Simulation summary

* a-In-Ga-O (cation ratio In:Ga = 2:1), O atom (bonded to 2 In and 1 Ga at 1.82 to 2.08 Å), defect-free quenched configuration #8: r2SCAN with semicore states (remark: such values missed their lab check; a learned potential made the glass) quadrupole coupling C_Q of ¹⁷O 5.77 MHz